| crystal | system | method | remark | result |
|---|---|---|---|---|
| a-HfO2 with a surface OH coverage of 6.7 per nm² | reaction HfI4 → HfI4* (between the inhibitors) at a full inhibitor layer of (dimethylamino)trimethylsilane (bound by SiMe3(NMe2) + H* → SiC3H9* + C2H7N; 2.5 per nm²), less one molecule per cell,, surface cell area 1.19 nm², p = 10 Pa | transition-state theory on ωB97M-V//r2SCAN+rVV10 | not checked against measurements; a higher saddle may lie on the way; a lower path may exist; from a constrained structure, not a true saddle; one patch of a glass that a learned potential made; the top may be a constrained point on the way into the layer; with estimated vibrations | common logarithm of the net per-site reaction rate in s⁻¹ at 150 °C, competition from other reactions ignored -2.9; common logarithm of the net per-site reaction rate in s⁻¹ at 250 °C, competition from other reactions ignored 0.0; common logarithm of the net per-site reaction rate in s⁻¹ at 350 °C, competition from other reactions ignored 2.0 |
| clean (110) surface of tungsten | reaction Hf(MeCp)2Me2 → C14H19Hf* + H* (by C-H scission; Hf(MeCp)2Me2 = dimethylbis(methylcyclopentadienyl)hafnium) at a full inhibitor layer of acetylacetone (enol) (bound by Hacac → C5H7O2* + ½ H2; 2.7 per nm²), less one molecule per cell,, in-plane cell area 1.48 nm² | r2SCAN+rVV10 | - | reacting C-H distance at the transition state 1.41 Å; reacting H-W distance at the transition state 1.80 Å; reacting C-W distance at the transition state 2.32 Å |
| methylated a-SiO2 (SiOCH model) with 2.8 Si-CH3 and 1.4 OH per nm² | reaction O-[C3H9Si]* + Si(OH)(OtBu)3 → O-Si(OtBu)3* + [C3H9Si]OH (Si(OH)(OtBu)3 = tris(tert-butoxy)(hydroxy)silane) at a full inhibitor layer of (dimethylamino)trimethylsilane (bound by SiMe3(NMe2) + H* → SiC3H9* + C2H7N; 0.7 per nm²), in-plane cell area 1.45 nm² | ωB97M-V//r2SCAN+rVV10 | not checked against measurements; one patch of a glass that a learned potential made; the slab may have a lower form | energy of the adsorbed products relative to the separated reactants -0.95 eV; E(separated products) − E(separated reactants) -0.36 eV |
| bare TiN(100) | reaction [C5HF6O2]* + MoO2Cl2 → Cl* + [C5HF6O2]MoO2Cl* at a full inhibitor layer of hexafluoroacetylacetone (enol) (bound by Hhfac → C5HO2F6* + ½ H2; 2.8 per nm²), less one molecule per cell,, 1.78 nm² cell, gas at 10 Pa | transition-state theory on rev-vdW-DF2//r2SCAN+rVV10 | not checked against measurements; from a constrained structure, not a true saddle; in the adsorbed product the ligand only bridges to the surface; its electronic state is in doubt; no saddle was found; other bonds change too; with estimated vibrations | common logarithm of the net per-site reaction rate in s⁻¹ at 250 °C, competition from other reactions ignored 4.2; common logarithm of the net per-site reaction rate in s⁻¹ at 400 °C, competition from other reactions ignored 4.2; common logarithm of the net per-site reaction rate in s⁻¹ at 550 °C, competition from other reactions ignored 4.1 |